Calculated properties

HSE06 on r2SCAN geometries predicts that an O atom (bonded to 2 In, 1 Ga and 1 Zn; 3.17 Å from the defect) at an O vacancy (charge 0; the missing O was bonded to 3 In and 1 Ga; nearest metals In at 1.5 Å, In at 1.9 Å, Ga at 2.4 Å, In at 2.8 Å and Zn at 3.2 Å) in amorphous In-Ga-Zn-O (In:Ga:Zn = 2:1:1) (remark: such values missed their lab check; a learned potential made the glass; includes a lasting rearrangement of the glass) has a ¹⁷O QCC (C_Q) of 3.80 MHz.
r2SCAN+rVV10 predicts that a vacuum-separated HfO2 (100) slab containing 6 cation layers and constructed from the monoclinic structure (space group P21/c) (per face and per 27 Å² cell: 1 O exchanged, each for 2 Cl) (remark: not checked against measurements) has a mean d(cation–Cl) for 1-coordinate Cl at the surface of 2.36 Å, an average Bader charge of surface Cl bonded to 1 cation of -0.62 e, an average surface M–Cl_2c bond length of 2.53 Å, an average Bader charge of 2-fold coordinated surface Cl of -0.65 e, an average surface M–O_2c bond length of 1.93 Å and an average Bader charge of 2-fold coordinated surface O of -1.20 e.